DFT results

Q: What does ωB97X-D3(BJ) give for gaseous Mo(C6H6)2 (name: bis(benzene)molybdenum)?
A: The Hirshfeld charge on the Mo atom is 0.24 e and the Hirshfeld charge on each benzene ligand is -0.12 e.

Q: What does ωB97M-V//ωB97X-D3(BJ) give for the vapor-phase conversion of WF6 and AlCl3 into WClF5 and AlCl2F by exchange of ligands (remark: not checked against measurements)?
A: The reaction enthalpy at 298 K is 18.7 kJ/mol, the Gibbs energy of reaction at 100 °C and 1 bar is 10.2 kJ/mol, the Gibbs energy of reaction at 200 °C and 1 bar is 7.9 kJ/mol, the Gibbs energy of reaction at 300 °C and 1 bar is 5.6 kJ/mol and the Gibbs energy of reaction at 400 °C and 1 bar is 3.3 kJ/mol.

Q: What does PBEsol ΔSCF on r2SCAN+rVV10 geometries give for a surface Mo atom (bonded to O and 10 Mo, and to C of the adsorbate; 1.1 Å below the adsorbate-free surface's top heavy atom; one of 3 alike) beside intact adsorbed C2H4 on Mo(110) surface with a 1/2 ML (2×1) oxygen overlayer in threefold sites (coverage = 0.89/nm2) (remark: a bond of the surface opens)?
A: The core-level Mo 3d5/2 binding energy (from the Fermi level, calibrated to one measured line) is 228.04 eV and the core-level Mo 3d5/2 binding-energy shift (relative to the substrate's own line) is 0.15 eV.

Task: estimate the B2GP-PLYP-D3(BJ)//ωB97X-D3(BJ) result for dissociative electron attachment to gas-phase GeHF2Cl yielding Cl⁻ and GeHF2 (remark: not checked against measurements).
Answer: thermochemical threshold energy at 0 K 0.58 eV